Simulation summary

HSE06 predicts that wurtzite AlN alloyed with Lu at 41.7% of the cation sites (stress-free, Al28Lu20N48 SQS supercell, one configuration) (remark: not checked against measurements) has a unit-cell parameter a of 3.380 Å and a c of 5.149 Å.
r2SCAN+rVV10 predicts that layered h-Al0.75Sc0.25N (constrained flat) doped with 8.33 cat.% Zn and with O on 8.33% of the anion sites (stress-free, Al32Sc12Zn4N44O4 SQS supercell, one configuration) (remark: not checked against measurements) has a unit-cell parameter a of 3.398 Å and a c of 4.290 Å.